First-principles data

a GaSiO3(11-20) slab [P-31m] (film thickness 9.4 Å) was studied in LAK, where its ionization energy equals 7.69 eV.
Within DFT-PBEsol, AgCd2GaSe4 [I-42m] is found to have a hole mass (harmonic mean over directions) of 0.121 m_e, a shear modulus (Hill average) of 16.95 GPa, a Young's modulus (Hill average) of 46.17 GPa, an elastic constant C11 of 70.47 GPa and an elastic constant C12 of 49.52 GPa.
Within BEEF-vdW, an In2SbSe(110) slab [P4/mmm] (film thickness 11.9 Å) is found to have a work function of 4.55 eV.
Within DFT-r2SCAN, an In3Se2(100) slab [Fdd2] (film thickness 12.1 Å) is found to have an electron affinity of 4.61 eV.
Within WC, the (100) surface of LaPtGe3 [I4mm] (4.5 Å film) is found to have a work function of 4.27 eV.
Within DFT-PBEsol, a neutral hafnium vacancy defect (site 2 of 2) in Hf4SnAsN2 [P-6m2] (32-atom host supercell) (remark: doubtful) is found to have a density of states within about 0.4 eV of the Fermi level of 0.336 states/eV per atom.
A neutral lutetium vacancy defect (next to 2 S and 4 Se) in Lu4Se3S [Pm-3m] (32-atom host supercell) was studied in optB88-vdW, where its density of states within about 0.4 eV of the Fermi level equals 0.424 states/eV per atom.
Within DFT-r2SCAN, BaMg2Ag2Ga2 [R-3m] is found to have a formation energy of -0.29 eV/atom.
Sc25Cd2N27 [I4/mmm] (middle one of the dopant pairs) was studied in DFT-HSE06 (remark: doubtful: it includes the strain energy of another functional's geometry), where its interaction energy of the pair (negative for attraction) equals 0.024 eV.
Within DFT-HSE06, La10ZnAgPb6 [P-31m] is found to have a formation energy of -0.69 eV/atom.
Within DFT-r2SCAN, a substitutional tin impurity at the germanium site in Hf2GeSb [P6_3/mmc] (1/8 substitution) is found to have a substitution energy of 1.33 eV.
a Na3ScF6(001) slab [P2_1/c] (film thickness 8.1 Å) was studied in r²SCAN+D3(BJ), where its computed smallest direct gap equals 7.314 eV.
Within BLYP, the (100) surface of Cs2AuBr7 [I4/mmm] (15.9 Å film) is found to have an electron affinity of 4.69 eV.
Within DFT-HSE06, a neutral Ru-on-Au antisite in RuAuZn2 [P4/mmm] (32-atom cell) is found to have a density of states within about 0.4 eV of the Fermi level of 0.383 states/eV per atom.
Within DFT-r2SCAN, V substituting for Hf (site 3 of 3) in Hf5TiC6 [P-3m1] (1 in 20) is found to have a density of states within about 0.4 eV of the Fermi level of 0.155 states/eV per atom.
Within DFT-r2SCAN, Ti8CdCu3 [C2/m] is found to have a density of states within about 0.4 eV of the Fermi level of 0.791 states/eV per atom.